Task: estimate the HSE06 result for a Si dangling bond (backed by three O) with added S near the interface of SiO2 on Si(001) (3.1 Å into the amorphous SiO2 from interface 1) (remark: one site in one model; the site was built around H, so may be tight; a lower structure may be missing; not checked against measurements).
Answer: passivation reaction energy (negative if exothermic) exchanging atoms with orthorhombic S8 (Fermi level at mid-gap of Si) -1.51 eV and passivation reaction energy (negative if exothermic) from H2S, releasing H2 (Fermi level at mid-gap of Si) -1.08 eV

Q: What does HISS give for an O vacancy with added S near the interface of amorphous Al2O3 on amorphous InGaZnO4 (2.0 Å into the amorphous Al2O3 from interface 1) (remark: one site in one model; a lower structure may be missing; not checked against measurements)?
A: The passivation reaction energy (negative if exothermic) exchanging atoms with orthorhombic S8 (Fermi level at mid-gap of amorphous InGaZnO4) is 0.23 eV and the passivation reaction energy (negative if exothermic) from H2S, releasing H2 (Fermi level at mid-gap of amorphous InGaZnO4) is 0.72 eV.

Task: estimate the HSE06 result for V_O + S near the interface of a-SiO$_2$ on a-InGaZnO$_4$ (model 2) (5.7 Å into the amorphous SiO2 from interface 1) (remark: one site in one model; not checked against measurements).
Answer: passivation reaction energy (negative if exothermic) exchanging atoms with orthorhombic S8 (Fermi level at mid-gap of amorphous InGaZnO4) -0.02 eV and passivation reaction energy (negative if exothermic) from H2S, releasing H2 (Fermi level at mid-gap of amorphous InGaZnO4) 0.41 eV